r²SCAN+rVV10 run on Ti3GeO8 (P2) (remark: doubtful: it includes the strain energy of another functional's geometry) finished: mixing enthalpy with respect to Pbcn GeO2 and Pbcn TiO2 = 10.04 meV atom⁻¹